Simulation summary

Crystal	Space group	Case	Method	Result
double perovskite InCs₂SbCl₆	-	-	r2SCAN+rVV10 with independent particles and HSE06's gap	electronic permittivity by independent particles 6.28; spread of the onset of absorption between polarisations 0.00 eV; absorption coefficient at 589 nm 13.90 per μm
RaBeCl4	I41/a	gap: HSE06, wavelength: 589, thickness: 500	r2SCAN+rVV10 with independent particles and HSE06's gap	electronic permittivity by independent particles 3.00
NbTaCl₈	C2	-	r2SCAN+rVV10 with independent particles and HSE06's gap	electronic permittivity by independent particles 4.79; limiting solar efficiency of a film 500 nm thick 7.0 %; absorption coefficient at 589 nm 0.00 per μm
ZnMg₃O₄	I4/mmm	gap: HSE06, wavelength: 589, thickness: 500	r2SCAN with independent particles and HSE06's gap	electronic permittivity by independent particles 3.18
Sb2O2BrCl	Pm	-	an independent-particle absorption spectrum (r2SCAN, shifted to HSE06's gap)	electronic permittivity by independent particles 4.30; Abbe number 11.0; spread of the onset of absorption between polarisations 0.88 eV; birefringence at 350 nm 1.269; refractive index at 350 nm 2.60; calculated height of the onset of absorption above the band gap 0.14 eV
Sn₂MgBr₄Cl₂	C2/m	-	r2SCAN+rVV10 with independent particles and G0W0's gap	electronic permittivity by independent particles 4.08; Abbe number 22.4; spread of the onset of absorption between polarisations 0.29 eV; absorption coefficient at 230 nm 36.99 per μm
AlNa₃P₂	Ibam	-	an independent-particle absorption spectrum (r2SCAN, shifted to HSE06's gap)	electronic permittivity by independent particles 6.14; long-wave birefringence by independent particles 0.109; long-wave refractive index by independent particles 2.48; spread of the onset of absorption between polarisations 0.20 eV; calculated height of the onset of absorption above the band gap 0.26 eV
InBa₂O₃Cl	P4/nmm	-	r2SCAN with independent particles and G0W0's gap	electronic permittivity by independent particles 3.56; Abbe number 37.5; spread of the onset of absorption between polarisations 0.02 eV; absorption coefficient at 285 nm 0.00 per μm